{"compound": "InGa4P2Sb3", "space_group": "R3m, rhombohedral", "method": "r2SCAN", "average DOS within approximately ±0.2 eV of the Fermi level [states/eV per atom]": 0.029}
{"compound": "Nb5Cu", "space_group": "Cmmm, orthorhombic", "method": "PBEsol", "average DOS within approximately ±0.2 eV of the Fermi level [states/eV per atom]": 1.052, "polycrystalline shear modulus in the Voigt-Reuss-Hill approximation [GPa]": 53.60, "E_VRH [GPa]": 146.3, "ν (Hill average)": 0.365, "longitudinal wave speed c_L in a polycrystal [km/s]": 5.347, "polycrystalline shear wave velocity [km/s]": 2.466}
{"compound": "Zr3Te5Se", "space_group": "R3, rhombohedral", "system": "in the Pt3Te5Se lattice", "method": "rVV10", "average DOS within approximately ±0.2 eV of the Fermi level [states/eV per atom]": 0.379}
{"compound": "ZrHfN2", "space_group": "Pmmn, orthorhombic", "system": "in the ZrTiN2 lattice", "method": "rSCAN", "average DOS within approximately ±0.2 eV of the Fermi level [states/eV per atom]": 0.275}
{"compound": "IrAuCu2", "space_group": "R3m, rhombohedral", "system": "in the NiAuCu2 lattice", "method": "r2SCAN", "average DOS within approximately ±0.2 eV of the Fermi level [states/eV per atom]": 0.579, "mean Fermi velocity ⟨v_F⟩ [10⁵ m/s]": 4.586}
{"compound": "Mo3Rh2Cu3", "space_group": "P-4m2, tetragonal", "method": "PBEsol", "average DOS within approximately ±0.2 eV of the Fermi level [states/eV per atom]": 0.803, "polycrystalline shear modulus in the Voigt-Reuss-Hill approximation [GPa]": 75.30, "E_VRH [GPa]": 204.4, "C11 [GPa]": 278.4, "C12 [GPa]": 205.9, "C13 [GPa]": 215.8}
{"compound": "MgMn3Se3Te", "space_group": "P3m1, trigonal", "method": "PBEsol+SOC", "remark": "not the ground state", "average DOS within approximately ±0.2 eV of the Fermi level [states/eV per atom]": 0.465, "largest local magnetic moment (spin contribution) [μB]": 4.351, "largest single-atom μ_orb (magnitude) [μB]": 0.032}
{"compound": "ZrNi6Al", "space_group": "P4/mmm, tetragonal", "method": "WC", "average DOS within approximately ±0.2 eV of the Fermi level [states/eV per atom]": 0.753}
{"compound": "ScNi4Ag", "space_group": "F-43m", "system": "on the lattice of NdNi4Ag", "method": "PBEsol", "remark": "doubtful", "average DOS within approximately ±0.2 eV of the Fermi level [states/eV per atom]": 1.162}
{"compound": "TiCrC2", "space_group": "R3m, rhombohedral", "method": "PBEsol", "average DOS within approximately ±0.2 eV of the Fermi level [states/eV per atom]": 0.083}
{"compound": "Tl2HgTe2", "space_group": "P21/m", "method": "AM05", "average DOS within approximately ±0.2 eV of the Fermi level [states/eV per atom]": 0.442}
{"compound": "Mo3RhAl4", "space_group": "Cmmm, orthorhombic", "method": "SCAN", "average DOS within approximately ±0.2 eV of the Fermi level [states/eV per atom]": 0.545}